Computed values

Calculations on monoclinic yttrium iron bromide YFe2Br8 (Cm) with r2SCAN+U+rVV10 yield a mean atomic volume of 31.8 Å³ per atom.
Calculations on LaRhPtAl2 (P4/nmm) with r²SCAN yield a mean atomic volume of 19.1 Å³ per atom.
With r2SCAN+rVV10, we obtain for triclinic NbP4S10Cl5 (P-1) a mean atomic volume of 24.8 Å³ per atom.
Calculations on triclinic InTlGe2Br8 (P-1) with r2SCAN+rVV10 yield a mean atomic volume of 31.6 Å³ per atom.